{"formula": "ordered Ba0.5Ca0.5Au2", "sg": "P6/mmm, hexagonal", "case": "(11-24) facet", "xc": "r²SCAN", "surface energy [J/m²]": 0.68}
{"formula": "ordered Ta0.5Nb0.5C", "sg": "P63/mmc, hexagonal", "xc": "r²SCAN", "net magnetic moment [μB per atom]": 0.00}
{"formula": "HgCa2Ge", "sg": "Fm-3m, cubic", "case": "(211) facet", "xc": "r²SCAN", "work function [eV]": 3.01}
{"formula": "PdBaO3", "sg": "P63/mmc, hexagonal", "xc": "r2SCAN+rVV10", "bulk modulus [GPa]": 122}
{"formula": "Pb2UO10P2", "sg": "P-1, triclinic", "xc": "derived from AMSET without the carriers' screening of phonons (r2SCAN's bands fitted to HSE06's, with spin-orbit coupling), and from the phonons' Boltzmann equation (r2SCAN)", "peak figure of merit with electrons at 900 K for the lattice scaled from 300 K": 0}
{"formula": "HfLa2O2N2", "sg": "Pbam, orthorhombic", "xc": "r²SCAN", "density [g/cm³]": 8.10, "energy above competing phases [meV/atom]": 102, "cohesive energy [eV/atom]": 6.82}
{"formula": "SrLa3Mn4Sn4", "sg": "P4/nmm", "case": "transition: Néel", "xc": "r2SCAN linear response, Monte Carlo", "Néel temperature by linear response [K]": 300}
{"formula": "HgAsP", "sg": "Pna21", "xc": "r²SCAN", "formation energy [eV per atom]": 0.02}
{"formula": "Ga2Tb4O9", "sg": "P21/c, monoclinic", "xc": "r²SCAN", "bulk modulus [GPa]": 130}
{"formula": "NiCo2Fe", "sg": "P4/mmm, tetragonal", "xc": "phonons alone in PBEsol, with the spins held in order, at 300 K", "phonon-limited resistivity at 300 K [μΩ cm]": 2.17, "phonon-limited mean free path of electrons at 300 K [nm]": 64.3}
{"formula": "Na2AuAs", "sg": "Cmcm", "case": "temperature: 600, bands: hse06, carriers: electrons, doping: 19", "xc": "perturbation theory (r2SCAN)", "electronic permittivity, as AMSET was given it": 13.2}
{"formula": "Sn2PbGeTe4", "sg": "Cm, monoclinic", "xc": "r2SCAN+rVV10", "lattice thermal conductivity in its best direction at 300 K by the Boltzmann equation in r2SCAN [W/(m K)]": 1.03}
{"formula": "AcTe3", "sg": "Cmcm", "xc": "r2SCAN+rVV10", "shear modulus [GPa]": 23, "Young's modulus [GPa]": 57}
{"formula": "LiLu2AgMg8S12", "sg": "Pm", "xc": "r²SCAN", "lattice thermal conductivity in its best direction at 300 K by the Boltzmann equation in r2SCAN [W/(m K)]": 1.62}
{"formula": "AgCdTiNbO6", "sg": "R3", "case": "(11-23) surface", "xc": "r²SCAN", "remark": "may be polar", "surface energy [J/m²]": 1.09}
{"formula": "AlGa12InN14", "sg": "P3, trigonal", "xc": "derived from HSE06 and from r2SCAN's bands fitted to HSE06's (with spin-orbit coupling)", "computed band gap with spin-orbit coupling [eV]": 3.08}
{"formula": "Al2MoAs2S2", "sg": "R3m, rhombohedral", "xc": "r²SCAN", "bulk modulus [GPa]": 33}
{"formula": "Al4AgY3Ba4O15", "sg": "P63mc, hexagonal", "xc": "HSE06", "computed least direct gap [eV]": 4.71}
{"formula": "Rb4SnO4", "sg": "P-1", "case": "(011) surface", "xc": "r²SCAN", "surface energy [J/m²]": 0.30}
{"formula": "ScIr3Te2", "sg": "P-3m1", "xc": "r2SCAN+D4", "formation energy [eV per atom]": -0.09}
{"formula": "Re2U2C3", "sg": "C2/m, monoclinic", "xc": "r²SCAN", "net magnetic moment [μB per atom]": 0.00}
{"formula": "PdO2", "sg": "Pnnm, orthorhombic", "xc": "HSE06", "computed band gap [eV]": 1.46}
{"formula": "Cs7NaPb8", "sg": "Pa-3", "xc": "r2SCAN+rVV10", "net magnetic moment [μB per atom]": 0.00}
{"formula": "Rh3Ge2", "sg": "Pnma, orthorhombic", "xc": "r²SCAN", "net magnetic moment [μB per atom]": 0.00}